Calculated properties

Ag₂Ba₂AsSb (No. 187), Ge incorporated on the As sublattice (GeAs), substitution level 1/4 / DFT (r2SCAN) / computed gap between filled and empty levels 0.000 eV / computed widest gap near the Fermi level 0.206 eV
mercury(II) telluride (No. 154), vanadium incorporated on the Hg sublattice, substitution level 1/12 / WC / computed gap between filled and empty levels 0.153 eV
FeSeO3F (P21/c), neutral Se-on-Fe antisite, 48-atom cell / SOGGA11-X (remark: not the ground state) / computed gap between filled and empty levels 2.579 eV / net spin moment of the cell 34 μB / largest spin moment on one atom 4.362 μB
β-GaSe (P63/mmc), Fe substituting for Ga, 1 in 16 / HSE06+D3(BJ) / computed gap between filled and empty levels 0.634 eV / net spin moment of the cell 5 μB / largest spin moment on one atom 3.735 μB